H-terminated Si(110) (one H per surface Si) after addition of 0.8 HF per nm², recoil ejection of SiHF from the surface, kick along the outward normal to the group SiHF as a whole, which has 2 Si-Si bonds to the surface and whose Si lies 1.45 Å below the highest atom, 1.25 nm² cell at 0 K by r2SCAN molecular dynamics (remark: not checked against measurements) => estimated asymptotic outward kinetic energy of SiHF for an initial recoil energy of 6.557 eV 0.13 eV, estimated asymptotic outward kinetic energy of SiHF for an initial recoil energy of 6.918 eV 0.67 eV